First-principles data

alpha-aluminum(III) oxide (space group R-3c, no. 167), Cr in an interstitial position
functional: r2SCAN
Bader charge on Cr for defect charge state q = +2: 1.19 e
Bader charge on Cr for defect charge state q = +1: 0.67 e
Bader charge on Cr for defect charge state q = 0: 0.12 e

a free-standing (001) film of 10 cation layers cut from rutile (P42/mnm) TiO2, 2×2 cell, with 2 H2O taken up on each face per 84 Å² cell
functional: r2SCAN+rVV10
remark: not checked against measurements
mean d(M–O_2c) at the surface: 1.83 Å
Bader partial charge averaged over surface oxygen atoms bridging 2 cations: -1.10 e
⟨d_M–OH⟩ for 1-coordinate surface OH: 1.83 Å
average Bader charge on surface OH species coordinated to 1 metal atom: -0.57 e